## Sn3S3Se2Te (space group Cm)
rVV10 results
volume: 26.4 Å³ per atom

## Ga2TeS (space group P63mc), sheet, 1 layer
SCAN+rVV10 results
remark: doubtful: it includes the strain energy of another functional's geometry
formation energy: -0.43 eV per atom

## Pb3Sn2S3Te2 (space group Cm)
PET-MAD-S 1.6 (machine-learned potential) results
volume: 29.2 Å³ per atom

## InFeHf2 (space group P4/mmm), (110)-oriented surface, 8.6 Å slab
HSE06 hybrid DFT results
calculated band gap: 0.00 eV